First-principles data

Crystal & Symmetry & Case & Functional & Average displacement of first-nearest-neighbor atoms away from the defect site [angstrom] & Maximum displacement of a host atom from its unrelaxed position [angstrom] \\
\hline
orthorhombic MoReS2Te2 & Imm2 & V_S^0 (next to 2 Mo and 1 Re), 24-atom cell & r2SCAN & -0.043 & 0.070 \\